Computed values

TASK gives interstitial hydrogen close to the interface of m-ZrO2(001) with amorphous SiO2 (4.7 Å deep in monoclinic ZrO2 as measured from interface 1, binding 1 O when charged +1 and 3 Zr when charged -1) (remark: one site in one model; shallow levels aren't counted) a favoured charge state with the Fermi level at the valence band edge of monoclinic ZrO2 of 1 e and a lowest-formation-energy charge state for EF at the conduction band edge of m-ZrO2 of -1 e.